| Formula | Symmetry | Case | Method | Remark | Result |
|---|---|---|---|---|---|
| reaction CuI* + SiH3* → Cu* + SiH3I* on Cu(111) | - | - | rev-vdW-DF2 | this method puts whole depositions too far uphill | reaction energy (each species adsorbed separately) 0.99 eV |
| hydroxylated monoclinic ZrO2(-111), with 4.5 bridging OH per nm² | - | C atom (in C9H24N3Zr; bonded to 3 H and C; one of 3 alike) of the adsorbed product of the step O-H* + Zr(NEtMe)4 → O-Zr(NEtMe)3* + HNEtMe, coverage 0.75 per nm² | r2SCAN ΔSCF on r2SCAN+rVV10 geometries | its lab check passed, but had no case like this; the product may have lower forms | core-level C 1s binding energy (from the vacuum level of the adsorbate-free surface, calibrated to one measured line) 289.24 eV |
| amorphous-phase Al2O3 | - | reaction Al-O + H2 → Al-H + H-O of one molecule with one Al-O bond, one representative bond, d(Al–O) = 1.83 Å, forming ∠Al–O–Al = 98° and 107°, attacked Al bound to 5 O, leaving O to 3 Al | PBE0-D3(BJ) on r2SCAN+rVV10 geometries | barely checked against measurements; a learned potential made the glass; probably about 0.2 eV too low, to judge by coupled cluster on molecules; the search is unsure in glasses with a metal | transition-state energy (relative to the free gas and the empty glass) 2.42 eV |
| isolated slab with 12 metal-atom layers built from bulk antipolar Pbca HfO2 in the (210) orientation | - | indexing cell: 10.0 × 5.2 × 5.0 Å, adsorbates: none | r2SCAN+rVV10 | not checked against measurements | surface energy (mean of both faces) 2.06 J/m2; energy relative to the bulk monoclinic (P21/c) phase 414.5 meV per cation; energy of the crystal that it was cut from relative to the bulk monoclinic (P21/c) phase 24.0 meV per cation; magnitude of the difference between its faces' vacuum levels 0.00 eV |
| the asymmetric 48.9° grain boundary (1 -4 0)/(-10 -2 7) (Σ51) in fcc Al | - | - | LAK + Landauer transport | the same calculation in r2SCAN missed its lab check | specific resistance 0.424 fΩ m²; mean electron reflection probability (incident from the (1 -4 0) grain) 38.7 %; mean electron reflection probability (incident from the (-10 -2 7) grain) 35.5 %; Landauer conductance per area 0.8763 ×10¹⁵ S/m² |
| NbAl3 | I4/mmm | (101)-oriented surface, outer planes as cut: Al/Al/Nb/Al at depths of 0.0/0.9/1.8/2.6 Å, axes: 3.8 × 3.8 × 8.6 Å | r2SCAN+rVV10//rev-vdW-DF2 | not checked against measurements | surface energy (at mid-range chemical potentials) 2.21 J/m2 |
| reaction Rh(EtCp)(chd)* + O* → Rh(cyclo[C(CHCH3)CHCHCHCH])(chd)* + OH* on Rh(211) | - | chd: 1,3-cyclohexadiene | harmonic transition-state theory on rev-vdW-DF2 | this method missed its lab check on barriers | log10 of the forward rate constant in s⁻¹ (200 °C, per site at unit coverages) -13.5; log10 of the forward rate constant in s⁻¹ (300 °C, per site at unit coverages) -8.8; log10 of the forward rate constant in s⁻¹ (400 °C, per site at unit coverages) -5.4; log10 of the backward rate constant in s⁻¹ (300 °C, per site at unit coverages) -21.0 |
| reaction TiCpCl3(g) + 15/2 [AlH(CH3)2]2(g) → Al3Ti(s) + AlCp(g) + 10 Al(CH3)3(g) + AlCl3(g) + 15/2 H2(g) | - | - | r2SCAN+rVV10//rev-vdW-DF2 | this method missed its lab check, putting depositions too far uphill | electronic reaction energy 6.80 eV; reaction free energy with each gas at 1 bar (200 °C) -1.21 eV; reaction free energy with each gas at 1 bar (300 °C) -2.73 eV; reaction free energy with each gas at 1 bar (400 °C) -4.24 eV |
| amorphous InGaZnO4 of low density (5.24 g/cm³) | - | O atom (bonded to 2 In and 2 Zn; 3.08 Å from the defect) at an O vacancy (charge 0; the missing O was bonded to 2 In and 1 Ga; nearest metals In at 1.7 Å, In at 1.8 Å, Ga at 2.2 Å, Ga at 2.9 Å and In at 3.4 Å) | HSE06 on r2SCAN geometries | such values missed their lab check; a learned potential made the glass | quadrupole coupling C_Q of ¹⁷O 3.03 MHz |
| wurtzite Al0.75Sc0.25N with C on 4.17% of the anion sites and O on 4.17% of the anion sites | - | stress-free, one quasi-random Al36Sc12C2N44O2 cell | PBEsol | the same calculation in r2SCAN+rVV10 missed its lab check | electromechanical coupling kt² 20.2 % |
| gas-phase dipolar dissociation InCl2(OCH2CF3) + e⁻ → InCl2⁻ + OCH2CF3⁺ (rearranged) + e⁻ | - | - | PBE0-D3(BJ)//ωB97X-D3(BJ) | not checked against measurements | thermochemical threshold energy at 0 K 7.63 eV |
| Si | - | pair made of indium at a substitutional site and zinc at a substitutional site, charge 0, spin 1/2, about Cs symmetry, nucleus: Zn with 3 Si at 2.32 to 2.38 Å and 1 In at 2.89 Å, part of the defect, 2.38 Å from the atom with the most spin | HSE06 | the cell is far too small for this state; the isotropic part lacks core polarization | isotropic ⁶⁷Zn hyperfine coupling a -14.3 MHz; axial ⁶⁷Zn hyperfine coupling b (A∥ = a + 2b) 7.82 MHz |
| CH2NCH2CH2N adsorbed on the Al/Ni termination of NiAl(110) | - | - | RPBE//rev-vdW-DF2 | the same calculation in rev-vdW-DF2 missed its lab check | formation energy (against CH4(g), NH3(g) and H2(g)) 5.21 eV |
| an adlayer of Me-amd on Al/Sc-terminated Al3Sc(111) | - | 1.16 nm² cell, Me-amd: N,N'-dimethylacetamidinate | optB88-vdW//rev-vdW-DF2 | not checked against measurements; the surface itself rearranges; a forced packing, past saturation | mean formation energy per adsorbate (4.3 per nm², against CH4(g), NH3(g) and H2(g)) 3.58 eV |
| an isolated pair of neutral S and Xe atoms | - | lowest electronic state found, spin-unrestricted | scalar-relativistic Hartree-Fock | unlike r2SCAN's | net number of unpaired spins (0.6 Å apart) 4 |
| aqueous [VF(OH)(H2O)4]⁺ | - | octahedral, triplet | ωB97M-V/SMD//B3LYP-D4 with no outer waters | - | Wiberg bond order from V to F 0.60; Wiberg bond order from V to hydroxide 0.84; lowest Wiberg bond order from V to water 0.25; highest Wiberg bond order from V to water 0.29 |
| SiO2 on Si(001) under 1.5% biaxial tension | - | O atom (bonded to 3 Si at 1.75 to 1.92 Å; 2.6 Å from the defect's centre; 1.6 Å into the Si from the interface) at interstitial H (charge +1; 0.4 Å into the amorphous SiO2 from the interface) in a stack | HSE06 ΔSCF | atoms' shifts narrowly missed their lab check; one small model of the interface; includes a wider rearrangement of the stack; includes this model's interface dipole | core-level O 1s binding-energy shift (relative to the mean line inside the amorphous SiO2 without the defect) 0.46 eV |
| aqueous cleavage of the Si-C bond of Si(OH)3-CH2OH (a cluster model of a low-k film, as made or after a plasma) by HF | - | associative attack at 1 molar etchant, with 3 more water molecules included explicitly | DLPNO-CCSD(T)/CBS//B3LYP-D4 plus ωB97M-V/SMD solvation | this method missed its lab check | Gibbs energy of the reactant complex relative to the separated reactants (25 °C) 27.7 kJ/mol; Gibbs energy of the first transition state relative to the separated reactants (Si-F forms and 3 H transfers, 25 °C) 68.1 kJ/mol; Gibbs energy of the intermediate relative to the separated reactants (adduct, 25 °C) 19.8 kJ/mol; Gibbs energy of the second transition state relative to the separated reactants (Si-C breaks and 4 H transfers, 25 °C) 163.6 kJ/mol; Gibbs energy of the product complex relative to the separated reactants (25 °C) -121.4 kJ/mol |
| CH3NCH* → CH3NC* + H* on Mo(111) | - | - | optB88-vdW//rev-vdW-DF2 | the same calculation in rev-vdW-DF2 missed its lab check | activation barrier from the adsorbed reactant 0.37 eV |
| wurtzite AlN | P63mc | interstitial C, charge +2, no free-carrier scattering, 1e20 defects/cm³, averaged over directions | PBEsol (partly with r2SCAN force constants) + T-matrix and Boltzmann transport | the same calculation in r2SCAN missed its lab check on dopants that give free carriers; the defect's scattering is probably a little low; from a small supercell, whose images affect the defect strongly | lattice thermal conductivity at 300 K (with only the defect's force-constant change, as if it had no mass) 123 W/(m K) |
| reactant complex (RC) for MoOF4 + Si(OH)2(OSiH3)2 → Mo(OSi(OH)(OSiH3)2)(OH)F4 (gas phase) | - | singlet; second reactant: a molecular model of a geminal silanol; surface modeled: silica | r2SCAN-D4//ωB97X-D3(BJ) | not checked against measurements | enthalpy at 298 K relative to the separated reactants -36.7 kJ/mol |
| PtAl | P213 | random substitution of aluminum by platinum, c = 6.2/100 per lattice site, or 12% relative to Al sites only | r2SCAN on PBEsol geometries | - | rough share of the projected density of states at the Fermi level (on Al) 9 %; rough share of the projected density of states at the Fermi level (on Pt) 91 % |
| SiCl4 adsorbed on amorphous Ta2O5 with 4.7 OH per nm² | - | coverage 0.79 per nm², intact | r2SCAN+rVV10 | not checked against measurements; one small patch, and a learned potential made the glass; the surface is metastable, as it has a lower form; at best metastable, as a reacted form is lower in r2SCAN+rVV10 | adsorption energy (negative if bound) -0.63 eV |
| adlayer of atomic Si on Si-terminated tetragonal WSi2(112) | - | lateral cell area: 1.24 nm² | optB88-vdW//rev-vdW-DF2 | not checked against measurements; at best metastable in rev-vdW-DF2 | mean formation energy per adsorbate (19.3 per nm², against SiH4(g) and H2(g)) 0.29 eV |